| crystal | system | method | remark | net GPC (Ir, 100 °C) [atoms/nm²] |
|---|---|---|---|---|
| iridium thermal ALD on Ir(211), precursor Ir(CH2CHCH2)3, second reactant O3, third reactant H2 | doses: 10 Pa for 2 s then 100 Pa for 10 s then 100 Pa for 10 s, with 5 s purges | a mean-field microkinetic model on rev-vdW-DF2 (worse than guessing on published processes) | this model missed its lab check; every site acts as a step edge in the model; the precursor already loosens a ligand as it lands; the model has no sink for the precursor's carbon, so any that stays limits growth; unlimited, CVD-like growth from an endless supply of gas, with solid C favoured; may be a numerical spike | 62 |